Calculated properties

an optimally tuned hybrid with spin-orbit coupling predicts that GaLuO3 (No. 185) has a computed band gap of 5.51 eV.